Calculated properties

Calculations on a shorted capacitor of wurtzite AlN (0001) between Ni-ended NiSi2(001) electrodes (8 cation planes thick, fluorite-type NiSi2 strained to fit the film, abrupt single-domain model, polarized from bottom to top, with one N vacancy in the outermost layer at the bottom interface, one per 75 Å², neutral cell) with r2SCAN+rVV10 (remark: not checked against measurements; an electrode reconstructed) yield a post-relaxation distance from the vacant lattice site to the closest Si of 2.98 angstrom, a post-relaxation distance from the vacant lattice site to the closest Ni of 1.35 angstrom, a post-relaxation distance from the vacant lattice site to the closest N of 2.96 angstrom and a post-relaxation distance from the vacant lattice site to the closest Al of 1.79 angstrom.